First-principles data

Q: What does r2SCAN ΔSCF give for an O atom (neighbours Ga at 1.81 Å (which has 4 O), In at 2.11 Å (6 O), In at 2.34 Å (5 O); 3.36 Å from the defect) at an O vacancy (charge +2; the missing O was bonded to 1 Ga and 2 Zn; nearest metals Zn at 2.3 Å, Ga at 2.3 Å, Ga at 3.0 Å, Zn at 3.2 Å and Ga at 3.8 Å) in amorphous InGaZnO4 of low density (5.53 g/cm³) (remark: not checked against measurements; a learned potential made the glass; includes a lasting rearrangement of the glass; without the cell's charged background, about 0.2 eV higher per unit of positive charge)?
A: The O 1s core-level shift (CLS) from the mean O binding energy in the pristine film is -0.16 eV.

Task: estimate the transition-state theory on optB88-vdW//r2SCAN+rVV10 result for MoO2Cl2 adsorbed on a full inhibitor layer of butyl(dimethylamino)dimethylsilane (bound by SiMe2(nBu)(NMe2) + H* → SiC6H15* + C2H7N; 2.1 per nm²) on amorphous SiO2 film surface with an areal OH density of 4.1/nm² (1.45 nm² supercell, gas pressure 10 Pa) (remark: not checked against measurements; one patch of a glass that a learned potential made; the slab has a lower form; with estimated vibrations).
Answer: base-10 logarithm of the equilibrium fractional coverage of the intact adsorbate at 400 °C, without reactions -8.3